DFT results

crystal; symmetry; theory; shear modulus [GPa]; Young's modulus [GPa]; Poisson ratio; density [g/cm³]; hydrostatic bulk modulus [GPa]; universal anisotropy index
CaGa2S4; Cccm; r²SCAN; 26.2; 65.6; 0.25; 3.29; 41.9; 0.97
gasparite-(Ce) (CeAsO4); -; r²SCAN+U; 48.1; 126; 0.31; 5.66; 107; 0.42
TaCoGa5; P4/mmm; r²SCAN; 52.7; 140; 0.33; 9.23; 136; 0.08
orthorhombic HfSc3N4; Cmmm, #65; r²SCAN; 181; 430; 0.19; 6.73; 230; 0.00
orthorhombic FeTi3; Immm, #71; r²SCAN; 66.1; 168; 0.27; 5.48; 120; 0.23
monoclinic AgNiCa3; P2_1/m, #11; r²SCAN; 13.6; 36.0; 0.32; 3.54; 33.0; 2.1
monoclinic CdGeAsP; Cc, #9; r²SCAN; 34.8; 89.0; 0.28; 5.07; 67.3; 0.68
tetragonal Ga3Lu5O; I4/mcm, #140; r²SCAN; 60.5; 144; 0.19; 9.55; 78.2; 0.18
orthorhombic Hf4C3O; Cmmm, #65; r²SCAN; 179; 431; 0.20; 12.9; 241; 0.03
trigonal Bi2Au2CaSr; P-3m1, #164; r²SCAN+rVV10; 24.0; 62.1; 0.30; 9.35; 44.0; 1.3
monoclinic Au5Pt; C2/m, #12; r²SCAN; 23.7; 68.0; 0.43; 19.1; 168; 1.7
RhPtCuZn; F-43m; r²SCAN; 61.5; 168; 0.36; 13.3; 206; 4.2
Hf2CrB2; P4/mbm; r²SCAN; 151; 359; 0.19; 11.2; 191; 0.22
tetragonal Ir6RuCr; P4/mmm, #123; r²SCAN; 228; 558; 0.22; 19.5; 336; 0.23
rhombohedral SbAsTeSe2; R3m, #160; r²SCAN+rVV10; 23.4; 57.9; 0.23; 5.97; 32.1; 1.8
Er2RuIn; P4/mmm; r²SCAN; 43.5; 112; 0.28; 10.3; 84.5; 0.98